DFT results

We ran r2SCAN+rVV10 on the reaction O-Zr(C5H5)(NMe2)2* + O3 → O-Zr(NMe2)2(C5H5O3)* (oxidant's insertion; following O-H* + ZrCp(NMe2)3 → O-Zr(C5H5)(NMe2)2* + HNMe2; the grafted Zr is bonded to one O of the surface) on α-cristobalite SiO2(101) with 4.9 single silanols per nm² (1.63 nm² cell) and found that its TS bond distance C-O, shorter of the two bonds formed in the reaction is 1.68 angstrom, its TS bond distance C-O, longer of the two bonds formed in the reaction is 2.68 angstrom and its lower-bound estimate of the transition structure's imaginary frequency is 247 1/cm.
When the etch step (*C)3CH + H2O(g) → (*C)3C(OH) + H2(g) (H2O replacing H) on diamond(111), with one H on each top C atom (0.88 nm² cell) is calculated with r2SCAN+rVV10, the C-O separation at the saddle point (bond formed in the reaction) is 2.65 angstrom, the H-H distance at the transition state (a bond that the reaction forms) is 1.34 Å, the oxygen-hydrogen distance in the transition-state geometry, for the bond that breaks is 1.02 angstrom, the carbon-hydrogen distance in the transition-state geometry, for the bond that breaks is 3.55 angstrom and the lower-bound estimate of the imaginary harmonic frequency at the transition state is 119 1/cm.